Simulation summary

Ga3BP4 (space group Cm); r²SCAN; average distance from B to its 4 nearest neighbors: 2.105 Å; average distance from Ga to its 4 nearest neighbors: 2.327 Å
AlBP2 (space group Cm); r²SCAN; average distance from B to its 4 nearest neighbors: 2.060 Å; average distance from Al to its 4 nearest neighbors: 2.307 Å